Calculated properties

formula & space group & method & formation energy per atom [eV/atom] \\
\hline
CaCu & P6$_{3}$/mmc & r2SCAN+rVV10 & -0.07 \\